First-principles data

When Ru diffusion by exchange with a vacancy in nickel monosilicide (NiSi) in Pnma, no. 62 (Ni-substitutional, in a pair with V_Ni, axes chosen so that c > a > b) is calculated with optB86b-vdW on r2SCAN geometries (remark: not checked against measurements), the solute–vacancy binding enthalpy at 0 K (positive when the pair is bound) is 0.06 eV.
When Cu migration by the vacancy mechanism in ZrN in Fm-3m (on Zr's site, paired with a vacancy of Zr) is calculated with optB86b-vdW on r2SCAN geometries (remark: not checked against measurements), the solute–vacancy binding enthalpy at 0 K (positive when the pair is bound) is 0.18 eV.
When Na diffusion by exchange with a vacancy in nickel monoaluminide (NiAl) in Pm-3m, no. 221 (occupying the Al lattice site, associated with a missing Al atom) is calculated with PBEsol on r2SCAN geometries (remark: not checked against measurements), the solute–vacancy binding enthalpy at 0 K (positive when the pair is bound) is 0.25 eV.
We ran PBEsol on r2SCAN geometries on Zn migration by the vacancy mechanism in HfN in Fm-3m (on Hf's site, paired with a vacancy of Hf) (remark: not checked against measurements) and found that its solute–vacancy binding enthalpy at 0 K (positive when the pair is bound) is 0.11 eV.
We ran RPBE on r2SCAN geometries on Zn migration by the vacancy mechanism in RuAl in Pm-3m (on Ru's site, paired with a vacancy of Ru) (remark: not checked against measurements) and found that its solute–vacancy binding enthalpy at 0 K (positive when the pair is bound) is 0.24 eV.
When Au diffusion by exchange with a vacancy in molybdenum disilicide (MoSi2) in I4/mmm, no. 139 (occupying the Mo lattice site, associated with a missing Mo atom) is calculated with PBEsol on r2SCAN geometries (remark: not checked against measurements; may not be converged with the cell's size), the solute–vacancy binding enthalpy at 0 K (positive when the pair is bound) is 0.35 eV.